Within HSE06+D3(BJ), the Se_{Te} defect (5-fold site) in Co1 Ta1 Te2 [P2_1/c] (1 in 16) is found to have a substitution energy E_sub of -0.39 eV.
The (11-20) surface of In3AlSb4 [P3m1] (11.3 Å film) was studied in rVV10 (remark: doubtful: it includes the strain energy of another functional's geometry), where its surface formation energy equals 0.45 J m⁻².
Ir4 Nb5 Pd1 [P4/mmm] was studied in SevenNet-0 (machine-learned potential), where its lowest zone-centre optic mode frequency (negative when imaginary) equals 34.53 cm⁻¹.
Rh1 Sb1 Y1(110) surface [F-43m] (4.6 Å film) was studied in PBEsol, where its density of electronic states g(E) within roughly 0.2 eV on either side of the Fermi level equals 0.800 states/eV per atom.